compound	space group	case	method	remark	result
copper(II) tantalate (CuTa2O6)	P42/mnm	-	DFT (r2SCAN)	-	magnetic moment per atom 0.11 μB per atom
3C-SiC	F-43m	interstitial Li, in the growth that favours it most	r2SCAN with HSE06 band edges	-	defect formation energy ΔHD,q (q = +1, EF = EV) -0.20 eV; defect formation energy ΔHD,q (q = 0, EF = EV) 1.99 eV
fluorite hafnia (111) surface	-	outermost layer O, subsurface Hf, from the bulk band edges	hybrid DFT (HSE06)	-	ionization energy 7.79 eV
DyFeO3	Pnma	(100) surface, ending in 2 O over Dy	r2SCAN+U	4f levels left out	height of occupied surface states above the valence-band maximum (VBM) 0.23 eV; tensile surface stress τ averaged over in-plane directions 0.9 N/m